Computed values

PW91 gives Ni4GeSi3 [R3, no. 146] (remark: doubtful: it includes the strain energy of another functional's geometry) an enthalpy of formation of -0.28 eV atom⁻¹.
DFT-PBEsol gives gallium zinc tin oxide (Ga2ZnSnO6) [P-6m2, no. 187] an enthalpy of formation of -1.44 eV atom⁻¹.
DFT-PBEsol gives tantalum zirconium molybdenum carbide (Ta2ZrMoC2) [P3m1, no. 156] an enthalpy of formation of -0.51 eV atom⁻¹.
AM05 gives lanthanum cadmium indium carbide (La6CdInC2) [P4/mmm, no. 123] an enthalpy of formation of -0.22 eV atom⁻¹.
revPBE predicts that molybdenum tungsten oxide (Mo2WO9) [P-3m1, no. 164] (remark: doubtful: it includes the strain energy of another functional's geometry) has an enthalpy of formation of -1.80 eV atom⁻¹.
DFT-PBEsol predicts that hafnium zirconium vanadium nitride (HfZrVN3) [P3m1, no. 156] (remark: doubtful) has an enthalpy of formation of -1.66 eV atom⁻¹.
DFT (LDA) predicts that Mg2ZnPAs [P3m1, no. 156] has an enthalpy of formation of -0.49 eV atom⁻¹.
SevenNet-l3i5 (machine-learned potential) gives CsCl-type LiPd an enthalpy of formation of -0.43 eV atom⁻¹.
DFT-PBE predicts that cubic ScPb2TaO6 [Fm-3m, no. 225] (remark: doubtful: it includes the strain energy of another functional's geometry) has an enthalpy of formation of -2.32 eV atom⁻¹.
DFT-r2SCAN predicts that magnesium zinc oxide (Mg3ZnO4) [Pm-3m, no. 221] (remark: doubtful: it includes the strain energy of another functional's geometry) has an enthalpy of formation of -2.61 eV atom⁻¹.
TPSS predicts that B6PSb5 [P3m1, no. 156] has an enthalpy of formation of 0.34 eV atom⁻¹.
DFT-PBEsol predicts that Pb6S5Se [P-6m2, no. 187] has an enthalpy of formation of -0.45 eV atom⁻¹.